First-principles data

According to WC, Fe substituting for Si (9-fold site) in Pt2Si [P31m] (1 in 9) (remark: doubtful: it includes the strain energy of another functional's geometry) has a substitution energy of 2.4 eV.
According to HSE06, the point defect Sn<sub>Pd</sub> (4-fold site) in Pd<sub>2</sub>Si [P31m, trigonal] (1/18 substitution) has a substitution energy of 3.4 eV.
According to rev-vdW-DF2, the point defect Cd<sub>Zn</sub> (site 2 of 3) in Ba<sub>2</sub>Au<sub>3</sub>Zn<sub>4</sub>Sn [C222, orthorhombic] (1/12 substitution) (remark: doubtful: it includes the strain energy of another functional's geometry) has a substitution energy of 0.1 eV.
At the HSE06 level, the point defect Co<sub>Cu</sub> in CsCu<sub>4</sub>S<sub>3</sub> [P4/mmm, tetragonal] (1/16 substitution) (remark: doubtful) shows a substitution energy of -1.2 eV.